DFT results

substitutional Sb on the Si site at the Σ3 (112)[1-10] symmetric tilt grain boundary in CoSi2 (fluorite structure), most compressed Si substitutional site, solute coverage 1/1.04 nm⁻² by r2SCAN (remark: not checked against measurements) → segregation energy from substitutional solution in the CoSi2 bulk (negative when the solute is bound) -0.16 eV